With PBE+D4, we obtain for beta-LiAl a mean density of states in a window of roughly ±0.4 eV centred on E_F of 0.177 states/eV per atom.
With LAK, we obtain for ThCr2Si2-type SrCo2Si2 (#139) a mean density of states in a window of roughly ±0.2 eV centred on E_F of 0.302 states/eV per atom.
With PBEsol, we obtain for TaWN (#156) (same cell size and shape as TaWC) a ρλ perpendicular to the c-axis of 7.001 10⁻¹⁶ Ω m² and a c-axis resistivity–mean free path product of 5.473 10⁻¹⁶ Ω m².
With vdW-DF2, we obtain for TaGe3 (#139) a mean density of states in a window of roughly ±0.2 eV centred on E_F of 0.700 states/eV per atom and a mean Fermi velocity ⟨v_F⟩ of 5.259 10⁵ m/s.